Calculated properties

With r2SCAN, we obtain for Ga2Si3O8 (P-1, no. 2) a magnetic moment per atom of 0.00 μB/atom.
Calculations on PtSeS (P3m1, no. 156) with r²SCAN+rVV10 yield a magnetic moment per atom of 0.00 μB/atom.
Calculations on Co4La2Ba2O11 (Pmmm, no. 47) with r²SCAN+U yield a magnetic moment per atom of 0.00 μB/atom.
With PBEsol, we obtain for PbCuDy (P63mc, no. 186) (remark: 4f moments left out) a magnetic moment per atom of 0.00 μB/atom.
With r2SCAN, we obtain for NiRe2Ti3 (P4/mmm, no. 123) a magnetic moment per atom of 0.00 μB/atom.
Calculations on TlSrO2 (Cmmm) with r2SCAN yield a magnetic moment per atom of 0.00 μB/atom.
Calculations on Pr2O2S (P-3m1) with r2SCAN (remark: 4f moments left out) yield a magnetic moment per atom of 0.00 μB/atom.
With HSE06, we obtain for hafnium tungstate (P2/c, no. 13) a magnetic moment per atom of 0.00 μB/atom.